1. Ca2NiTe4O10Cl2 (space group P-1, no. 2), neutral interstitial chlorine (Cl_i), cell size N_atoms = 38: r2SCAN meta-GGA M_tot per cell 3 μ_B, largest on-site spin moment 1.602 μ_B
2. NiBiAsO5 (space group P-1), Co substituting for Ni, 1 in 4: GGA-PBEsol M_tot per cell 9 μ_B, largest on-site spin moment 2.529 μ_B
3. ordered Cd0.6Hg0.4Se (space group R3m, no. 160), cadmium-site copper (Cu_Cd) (site 3 of 3), x_Cu = 8.33%: BLYP+D3 (remark: doubtful) M_tot per cell 0.473 μ_B, largest on-site spin moment 0.124 μ_B
4. K2TlFeO4 (space group I-4, no. 82), iron-site lead (Pb_Fe), substitution level 1/4: PBEsol+SOC (remark: not the ground state) M_tot per cell 13.99 μ_B, largest on-site spin moment 3.726 μ_B, magnitude of the largest atomic orbital magnetic moment 0.014 μ_B
5. bridgmanite (MgSiO3) (space group Pnma, no. 62), magnesium-site cobalt (Co_Mg), substitution level 1/8: r²SCAN+rVV10 M_tot per cell 3 μ_B, largest on-site spin moment 2.575 μ_B
6. BaV3O8 (space group P21/m), Ga substituting for V (site 3 of 3), 1 in 12: r2SCAN meta-GGA M_tot per cell 2 μ_B, largest on-site spin moment 0.690 μ_B
7. zircon-type ScVO4 (space group I4_1/amd, no. 141), vanadium-site hafnium (Hf_V), substitution level 1/8: r²SCAN+rVV10 M_tot per cell 1 μ_B, largest on-site spin moment 0.130 μ_B
8. La2NiPtO6 (space group C2/m, no. 12), nickel-site chromium (Cr_Ni), substitution level 1/4: GGA-PBEsol (remark: not the ground state) M_tot per cell 8 μ_B
9. Cs2TlTiBr6 (space group I4/mmm, no. 139), bromine-site iodine (I_Br), substitution level 1/18: GGA-PBEsol M_tot per cell 3 μ_B, largest on-site spin moment 0.871 μ_B
10. MnAl (space group Pm-3m, no. 221), manganese-site titanium (Ti_Mn), substitution level 1/16: r²SCAN+rVV10 (remark: doubtful) M_tot per cell 50.11 μ_B
11. LiFeAl2O6 (space group C2/m, no. 12), iron-site ruthenium (Ru_Fe), substitution level 1/5: r²SCAN+rVV10 (remark: not the ground state) M_tot per cell 15 μ_B, largest on-site spin moment 2.566 μ_B
12. Na2InBiI6 (space group R3, no. 146), bismuth-site hafnium (Hf_Bi), substitution level 1/4: r²SCAN+D3(BJ) M_tot per cell 1 μ_B, largest on-site spin moment 0.575 μ_B
13. K2MgCl2I2 (space group I4/mmm, no. 139), neutral hydrogen interstitial (H_i), cell size N_atoms = 35: DFT-LDA M_tot per cell 1 μ_B
14. Ga8N7P (space group Cm), neutral Ga vacancy (site 2 of 6), 32-atom cell: r2SCAN meta-GGA M_tot per cell 1 μ_B, largest on-site spin moment 0.251 μ_B
15. ordered BaSe1.5S0.5 (space group P1, no. 1), sulfur-site nitrogen (N_S), x_N = 25%: r2SCAN meta-GGA M_tot per cell 1 μ_B, largest on-site spin moment 0.575 μ_B
16. ordered Cd0.125Zn0.875S0.75Te0.25 (space group Cm, no. 8), tellurium-site antimony (Sb_Te) (next to 1 Cd and 3 Zn), substitution level 1/4: AM05 (remark: doubtful) M_tot per cell 0.329 μ_B, largest on-site spin moment 0.127 μ_B
17. zinc-blende GaN, gallium-site manganese (Mn_Ga), substitution level 1/16: WC M_tot per cell 4 μ_B, largest on-site spin moment 3.634 μ_B
18. LaNbO4 (space group I41/a), Ga substituting for Nb, 1 in 8: HSE06 hybrid DFT M_tot per cell 2 μ_B, largest on-site spin moment 0.414 μ_B
19. ordered Zr0.75Hf0.25O2 (space group Pmm2, no. 25), oxygen-site nitrogen (N_O) (site 1 of 6), x_N = 6.25%: GGA-PBEsol M_tot per cell 0.999 μ_B, largest on-site spin moment 0.499 μ_B
20. PH4I (space group P4/nmm, no. 129), phosphorus-site silicon (Si_P), substitution level 1/8: optB86b-vdW (remark: doubtful: the moment doesn't fit the electron count, so bands are partly filled on this k-mesh) M_tot per cell 0.752 μ_B, largest on-site spin moment 0.055 μ_B
21. Li2Ti3O7 (space group P2_1/m, no. 11), titanium-site niobium (Nb_Ti) (site 3 of 3), substitution level 1/12: HSE06 hybrid DFT (remark: doubtful) M_tot per cell 0.000 μ_B, largest on-site spin moment 0.176 μ_B
22. SnGaF5 (space group C2/c, no. 15), tin-site bismuth (Bi_Sn), substitution level 1/4: GGA-PBEsol M_tot per cell 1 μ_B, largest on-site spin moment 0.174 μ_B
23. NbW2ReSe8 (space group Imm2, #44), neutral rhenium on the selenium site (site 1 of 4), 24-atom cell: r²SCAN+rVV10 M_tot per cell 3 μ_B, largest on-site spin moment 2.181 μ_B
24. MnPd12Au3 (space group P4/mmm, no. 123), palladium-site cobalt (Co_Pd) (site 5 of 5), substitution level 1/24: r2SCAN meta-GGA (remark: doubtful) M_tot per cell 15.25 μ_B